Simulation summary

r²SCAN gives Ca3Pd2Si4 [C2/m] a perceptual lightness L* of 72, an a* coordinate in CIELAB color space of 2, a b* value of -2 and a C* of 3.